| Compound | Symmetry | Theory | Calculated density [g/cc] | Decomposition energy (negative if stable) [meV per atom] | Atomization energy per atom [eV atom⁻¹] | Electronic DOS g(EF) [per eV per atom] |
|---|---|---|---|---|---|---|
| Ni2CuZn2Ga | P4/mmm | r2SCAN | 8.81 | 15 | 3.41 | 0.39 |